## Ta$_{2}$NbN$_{3}$ [P$\bar{6}$]
PET-OMat-S (machine-learned potential) results
remark: without LO-TO splitting
highest-frequency Γ mode without LO–TO splitting: 650 cm⁻¹

## NaLaCu$_{2}$I$_{6}$ [R$\bar{3}$]
PBEsol results
remark: without LO-TO splitting
highest-frequency Γ mode without LO–TO splitting: 187 cm⁻¹